First-principles data

compound & symmetry & system & method & remark & result \\
\hline
cubic MgTl2ZnF6 (magnesium thallium zinc fluoride) & Fm-3m, No. 225 & Au incorporated on the Zn sublattice, 1 in every 4 substituted & LDA & - & net μ_spin per cell 0.997 μ_B; largest single-site spin moment (m_max) 0.652 μ_B \\
GaAl3As4 & R3m & neutral As vacancy (site 6 of 8), 48-atom cell & r²SCAN & doubtful & net μ_spin per cell 1 μ_B; largest single-site spin moment (m_max) 0.125 μ_B \\
rhombohedral SrB2MnO6 & R-3, No. 148 & neutral B vacancy defect, calculated in a cell of 40 atoms & PBEsol & - & net μ_spin per cell 9 μ_B; largest single-site spin moment (m_max) 2.536 μ_B \\
β1-Cu3Al & Fm-3m, No. 225 & Cr incorporated on the Cu sublattice (next to 4 Al and 4 Cu), 1 in every 24 substituted & r²SCAN & doubtful & net μ_spin per cell 3.524 μ_B \\
rhombohedral Li2SiTeO6 & R3, No. 146 & Nb incorporated on the Te sublattice, 1 in every 7 substituted & PBEsol & - & net μ_spin per cell 1 μ_B; largest single-site spin moment (m_max) 0.120 μ_B \\
trigonal Ga4Al4Te3Se5 & P3m1, No. 156 & Sb incorporated on the Se sublattice (site 2 of 5), 1 in every 20 substituted & MS0 & - & net μ_spin per cell 0.999 μ_B; largest single-site spin moment (m_max) 0.165 μ_B \\
orthorhombic SrSeO3 & Pnma, No. 62 & Sb incorporated on the Se sublattice, 25% Sb substitution & r2SCAN+rVV10 & doubtful & net μ_spin per cell 0.200 μ_B; largest single-site spin moment (m_max) 0.039 μ_B \\
Mn2HfWO8 & Cmmm & N substituting for O (next to 2 Mn and 1 W), 1 in 16 & PBEsol & not the ground state; doubtful: the moment doesn't fit the electron count, so bands are partly filled on this k-mesh & net μ_spin per cell 14.72 μ_B; largest single-site spin moment (m_max) 3.177 μ_B \\
trigonal SrPtWO6 (strontium platinum tungsten oxide) & P312, No. 149 & neutral interstitial F, calculated in a cell of 27 atoms & PBEsol & - & net μ_spin per cell 1 μ_B; largest single-site spin moment (m_max) 0.303 μ_B \\
monoclinic K2NaInI4 (potassium sodium indium iodide) & P2/m, No. 10 & neutral K vacancy defect (site 1 of 2), calculated in a cell of 32 atoms & r2SCAN+D3(BJ)-ATM & - & net μ_spin per cell 1 μ_B; largest single-site spin moment (m_max) 0.353 μ_B \\
monoclinic Cd3ZnSn2O8 (cadmium zinc tin oxide) & Pm, No. 6 & neutral Sn vacancy defect (site 1 of 2), calculated in a cell of 28 atoms & r2SCAN+D3(BJ) & - & net μ_spin per cell 4 μ_B; largest single-site spin moment (m_max) 0.790 μ_B \\
tetragonal BaSrMnO4 (barium strontium manganese oxide) & I4mm, No. 107 & In incorporated on the Mn sublattice, 1 in every 4 substituted & SCAN+rVV10 & - & net μ_spin per cell 2 μ_B; largest single-site spin moment (m_max) 2.640 μ_B \\
chalcopyrite CdSnAs2 & - & In incorporated on the Sn sublattice, 1 in every 8 substituted & HISS & doubtful & net μ_spin per cell 0.250 μ_B; largest single-site spin moment (m_max) 0.027 μ_B \\
tetragonal MgCd6ZnSe8 (magnesium cadmium zinc selenide) & P-42m, No. 111 & neutral Cd vacancy defect (site 2 of 3), calculated in a cell of 32 atoms & r²SCAN & doubtful: the moment doesn't fit the electron count, so bands are partly filled on this k-mesh & net μ_spin per cell 1.725 μ_B; largest single-site spin moment (m_max) 0.259 μ_B \\
orthorhombic Sc2S3 (scandium sulfide) & Fddd, No. 70 & Pt incorporated on the Sc sublattice (site 1 of 2), 1 in every 16 substituted & r²SCAN & - & net μ_spin per cell 1 μ_B; largest single-site spin moment (m_max) 0.428 μ_B \\
tetragonal intermetallic Sc3CoAu2 & P4/mmm, No. 123 & Nb incorporated on the Sc sublattice (13-fold site), 1 in every 12 substituted & PBEsol & doubtful: two programs disagree under PBEsol & net μ_spin per cell 0.364 μ_B \\
tetragonal Ba3Er2O5Cl2 & I4/mmm, No. 139 & neutral Ba vacancy defect (12-fold site), calculated in a cell of 24 atoms & SCAN+rVV10 & - & net μ_spin per cell 14 μ_B; largest single-site spin moment (m_max) 3.183 μ_B \\
rhombohedral GeAs2Te4 & R-3m, No. 166 & Re incorporated on the Ge sublattice, 1 in every 4 substituted & OFR2 & doubtful: the moment doesn't fit the electron count, so bands are partly filled on this k-mesh & net μ_spin per cell 1.289 μ_B; largest single-site spin moment (m_max) 0.954 μ_B \\
trigonal Hf2SnS2Se4 & P3m1, No. 156 & As incorporated on the Se sublattice (site 2 of 4), 1 in every 16 substituted & r2SCAN+D3(BJ)-ATM & doubtful: the moment doesn't fit the electron count, so bands are partly filled on this k-mesh & net μ_spin per cell 0.556 μ_B; largest single-site spin moment (m_max) 0.143 μ_B \\
rhombohedral perovskite LaAlO3 & - & Ni incorporated on the Al sublattice, 25% Ni substitution & vdW-DF2 & - & net μ_spin per cell 0.998 μ_B; largest single-site spin moment (m_max) 0.783 μ_B \\
langasite-type Ca3Al3Si2TaO14 & - & neutral Ca vacancy defect, calculated in a cell of 46 atoms & r²SCAN & - & net μ_spin per cell 2 μ_B; largest single-site spin moment (m_max) 0.427 μ_B \\
Ta5Mo4Fe & P4/mmm & neutral Ta vacancy (site 1 of 3), 40-atom cell & SOGGA11 & doubtful & net μ_spin per cell 1.715 μ_B \\
monoclinic Ba2HfTe4 (barium hafnium telluride) & P21/m, No. 11 & vanadium incorporated on the Hf sublattice, 1 in every 4 substituted & vdW-DF-cx & - & net μ_spin per cell 1 μ_B; largest single-site spin moment (m_max) 1.164 μ_B \\
tetragonal Li4SSe & P4/mmm, No. 123 & P incorporated on the S sublattice, 1 in every 4 substituted & PBEsol+SOC & - & net μ_spin per cell 0.991 μ_B; largest single-site spin moment (m_max) 0.283 μ_B; largest magnitude of the atomic orbital moment μL 0.007 μ_B \\
MnCu2Al Heusler alloy & Fm-3m, No. 225 & Si incorporated on the Al sublattice, 25% Si substitution & vdW-DF-cx & - & net μ_spin per cell 13.9 μ_B; largest single-site spin moment (m_max) 3.350 μ_B \\
orthorhombic CuC2N3 & Cmcm, No. 63 & Sn incorporated on the Cu sublattice, 1 in every 6 substituted & LDA & doubtful & net μ_spin per cell 0.002 μ_B; largest single-site spin moment (m_max) 0.001 μ_B \\
monoclinic Ga7P3As2Sb2 & Cm, No. 8 & neutral Ga vacancy defect (next to 4 Sb), calculated in a cell of 42 atoms & HSE12s & doubtful & net μ_spin per cell 0.500 μ_B; largest single-site spin moment (m_max) 0.083 μ_B \\
orthorhombic TlCrO2Cl2 & Pmm2, No. 25 & Co incorporated on the Cr sublattice, 1 in every 4 substituted & rVV10 & - & net μ_spin per cell 11 μ_B; largest single-site spin moment (m_max) 2.383 μ_B \\
Hg3Zn4S7 & I-4m2 & neutral Hg vacancy (site 1 of 2), 28-atom cell & PBEsol & doubtful & net μ_spin per cell 0.332 μ_B; largest single-site spin moment (m_max) 0.036 μ_B \\
trigonal intermetallic Co4Pd3Ni3 & P3m1, No. 156 & Zn incorporated on the Pd sublattice (site 3 of 3), 11.1% Zn substitution & GAM & doubtful: differences from other cells or methods may come from unequal k-meshes, smearings or other settings & net μ_spin per cell 30.14 μ_B \\
rhombohedral Ba2LaRuO6 (barium lanthanum ruthenium oxide) & R-3, No. 148 & Y incorporated on the Ba sublattice, 1 in every 6 substituted & PBEsol & not the ground state & net μ_spin per cell 8 μ_B; largest single-site spin moment (m_max) 1.526 μ_B \\
tetragonal Rb2MnBr4 (rubidium manganese bromide) & I4/mmm, No. 139 & Se incorporated on the Br sublattice (next to 1 Mn), 1 in every 16 substituted & r²SCAN & - & net μ_spin per cell 1 μ_B; largest single-site spin moment (m_max) 4.548 μ_B \\